DFT results

Q: What does SCAN give for InSc₅Te₄ [I4/m, no. 87] (at 0.5 GPa)?
A: The electronic density of states near the Fermi level (within about 0.2 eV) is 0.483 states/eV per atom.

Q: What does rSCAN give for A15 Cr₃Pt (+1.5% biaxial strain in the (111) plane)?
A: The electronic density of states near the Fermi level (within about 0.2 eV) is 1.444 states/eV per atom.

Task: estimate the HSE06 result for GeSiTi [Amm2, no. 38] (+1.5% biaxial strain in the (010) plane).
Answer: electronic density of states near the Fermi level (within about 0.2 eV) 0.174 states/eV per atom

Task: estimate the HSE06 result for Co₃Re [P6₃/mmc, no. 194] (on the lattice of ReIr3) (remark: doubtful: the cell isn't fully relaxed).
Answer: electronic density of states near the Fermi level (within about 0.2 eV) 0.440 states/eV per atom, spin polarization P close to the Fermi level -33.06 % and largest local spin magnetic moment μ_spin 2.341 μB

Task: estimate the MS-PBEl result for TiAuAl [P63/mmc] (-0.75% biaxial strain in the (10-10) plane).
Answer: electronic density of states near the Fermi level (within about 0.2 eV) 0.845 states/eV per atom, strain-induced change in total energy 1.408 meV per atom and mean in-plane stress σ_∥ (positive = tensile) -1.851 GPa

Q: What does r2SCAN give for CoNi₅ [P6̄2m, no. 189]?
A: The electronic density of states near the Fermi level (within about 0.2 eV) is 1.325 states/eV per atom, the spin polarization P close to the Fermi level is -78.48 % and the largest local spin magnetic moment μ_spin is 2.020 μB.

Task: estimate the WC result for Ta2PdNi3Al2 [P3m1] (remark: doubtful: the average over energy may be far from the value at the Fermi level itself, and can even change the other way).
Answer: electronic density of states near the Fermi level (within about 0.2 eV) 0.544 states/eV per atom

Q: What does PBEsol+SOC give for AuMn₂RuSb₂ [P4̄m2, no. 115] (+2% uniaxial strain along [110])?
A: The electronic density of states near the Fermi level (within about 0.2 eV) is 0.502 states/eV per atom, the largest local spin magnetic moment μ_spin is 3.574 μB and the maximum on-site orbital magnetic moment (absolute value) is 0.066 μB.

Task: estimate the PBEsol result for CoRh₂Se₄ [C2/m, no. 12] (+1.8% shear strain between [001] and [010]).
Answer: electronic density of states near the Fermi level (within about 0.2 eV) 0.692 states/eV per atom, spin polarization P close to the Fermi level -16.43 %, largest local spin magnetic moment μ_spin 0.555 μB, strain-induced change in total energy 0.784 meV per atom and τ 0.805 GPa

Q: What does PBEsol give for BRhRuTi [F4̄3m, no. 216]?
A: The electronic density of states near the Fermi level (within about 0.2 eV) is 0.124 states/eV per atom, the G_VRH is 94.01 GPa, the Young's modulus E in the Hill approximation is 252.9 GPa, the second-order elastic constant C11 is 448.1 GPa, the second-order elastic constant C12 is 184.1 GPa and the second-order elastic constant C44 is 74.71 GPa.

Task: estimate the PBEsol result for AlGaMg₆Pd₂ [Pmm2, no. 25].
Answer: electronic density of states near the Fermi level (within about 0.2 eV) 0.363 states/eV per atom

Q: What does r²SCAN-L give for rock-salt InP [Fm-3m] (-1% biaxial strain in the (001) plane)?
A: The electronic density of states near the Fermi level (within about 0.2 eV) is 0.532 states/eV per atom, the average Fermi velocity is 6.527 10⁵ m/s, the strain-induced change in total energy is 2.300 meV per atom and the mean in-plane stress σ_∥ (positive = tensile) is -1.808 GPa.

Task: estimate the PBEsol result for GeSi₃Ti₃Zr [Pm, no. 6] (+3.6% shear strain between [100] and [010]).
Answer: electronic density of states near the Fermi level (within about 0.2 eV) 0.379 states/eV per atom, strain-induced change in total energy 5.246 meV per atom and τ 2.977 GPa

Q: What does r2SCAN give for Au₂CuSb [P4/mmm, no. 123] (on the lattice of Au2CuBi) (remark: doubtful)?
A: The electronic density of states near the Fermi level (within about 0.2 eV) is 0.291 states/eV per atom.

Task: estimate the BEEF-vdW result for Ti4VN4 [I4/m].
Answer: electronic density of states near the Fermi level (within about 0.2 eV) 0.491 states/eV per atom

Q: What does r²SCAN+rVV10 give for GaRu₈ [I4/mmm, no. 139] (on the lattice of Cu8Ga)?
A: The electronic density of states near the Fermi level (within about 0.2 eV) is 0.658 states/eV per atom.

Q: What does HSE06 give for La3Cu2Sn4 [C2/m] (+2% biaxial strain in the (100) plane)?
A: The electronic density of states near the Fermi level (within about 0.2 eV) is 0.303 states/eV per atom, the strain-induced change in total energy is 9.847 meV per atom and the mean in-plane stress σ_∥ (positive = tensile) is 2.853 GPa.

Task: estimate the PBEsol result for CoRh₄Si₂ [R3̄m, no. 166].
Answer: electronic density of states near the Fermi level (within about 0.2 eV) 0.956 states/eV per atom, spin polarization P close to the Fermi level -49.08 %, G_VRH 89.47 GPa, Young's modulus E in the Hill approximation 237.8 GPa, second-order elastic constant C11 352.2 GPa and second-order elastic constant C12 187.8 GPa

Task: estimate the PBEsol result for NiRu₂Si₂ [P3m1, no. 156].
Answer: electronic density of states near the Fermi level (within about 0.2 eV) 0.858 states/eV per atom

Q: What does r2SCAN give for AlCuZr [Imma, no. 74] (-1.5% uniaxial strain along [010])?
A: The electronic density of states near the Fermi level (within about 0.2 eV) is 1.102 states/eV per atom, the strain-induced change in total energy is 2.619 meV per atom and the uniaxial normal stress (compression negative) is -3.410 GPa.

Q: What does LDA give for InNiPd₂ [P4/mmm, no. 123]?
A: The electronic density of states near the Fermi level (within about 0.2 eV) is 1.030 states/eV per atom, the average Fermi velocity is 2.695 10⁵ m/s, the spin polarization P close to the Fermi level is -17.64 % and the largest local spin magnetic moment μ_spin is 0.203 μB.

Q: What does PBEsol give for Ba2CaNAs [P4/mmm] (on the lattice of Sr2CaNAs)?
A: The electronic density of states near the Fermi level (within about 0.2 eV) is 0.266 states/eV per atom.

Q: What does HSE06 give for CoFe₅Mn₂ [P4mm, no. 99]?
A: The electronic density of states near the Fermi level (within about 0.2 eV) is 0.456 states/eV per atom, the spin polarization P close to the Fermi level is -64.05 % and the largest local spin magnetic moment μ_spin is 3.383 μB.

Q: What does mBEEF give for Mg4IrAuIn2 [P-6m2]?
A: The electronic density of states near the Fermi level (within about 0.2 eV) is 0.349 states/eV per atom.

Q: What does HSEsol+SOC give for RuCoAg2Al6 [P3m1] (-3.6% biaxial strain in the (10-10) plane, other dimensions held)?
A: The electronic density of states near the Fermi level (within about 0.2 eV) is 0.260 states/eV per atom, the strain-induced change in total energy is 44.31 meV per atom and the mean in-plane stress σ_∥ (positive = tensile) is -13.85 GPa.

Q: What does r2SCAN give for AgCu [P21/m] (-0.75% uniaxial strain along [001])?
A: The electronic density of states near the Fermi level (within about 0.2 eV) is 0.301 states/eV per atom, the strain-induced change in total energy is 0.316 meV per atom and the uniaxial normal stress (compression negative) is -0.681 GPa.

Task: estimate the rev-vdW-DF2 result for Ge₄Lu₃Sc [Cm, no. 8] (+2% biaxial strain in the (010) plane, other dimensions held).
Answer: electronic density of states near the Fermi level (within about 0.2 eV) 0.466 states/eV per atom

Q: What does PBEsol give for CHf₂Tl [P6₃/mmc, no. 194]?
A: The electronic density of states near the Fermi level (within about 0.2 eV) is 0.247 states/eV per atom.

Task: estimate the r2SCAN result for CuMo₂Ti [P4mm, no. 99].
Answer: electronic density of states near the Fermi level (within about 0.2 eV) 0.897 states/eV per atom and average Fermi velocity 2.536 10⁵ m/s

Task: estimate the PBEsol result for C₃Nb₂Ta₂Ti₂ [C2/m, no. 12] (+1.5% biaxial strain in the (001) plane).
Answer: electronic density of states near the Fermi level (within about 0.2 eV) 0.545 states/eV per atom, strain-induced change in total energy 7.421 meV per atom and mean in-plane stress σ_∥ (positive = tensile) 5.780 GPa

Task: estimate the SCAN result for CW [P6₃/mmc, no. 194].
Answer: electronic density of states near the Fermi level (within about 0.2 eV) 0.266 states/eV per atom and E − E(WC-type) 250.6 meV per atom

Task: estimate the LDA result for Zr2Pt6B [Fm-3m].
Answer: electronic density of states near the Fermi level (within about 0.2 eV) 1.129 states/eV per atom